Calculated properties

Compound  Symmetry  Theory  Least plasma energy over polarisations [eV]  Ratio of the second-greatest to the greatest of the three principal plasma energies  Share of sunlight that a flat surface absorbs [%]  Transmittance of daylight through a film 10 nm thick [%]  Plasmonic quality −ε1/ε2 at 633 nm  Reflectance at 633 nm [%]
Al2La3O7  No. 139  DFT-r2SCAN  0.50  1  81  85  0.00  12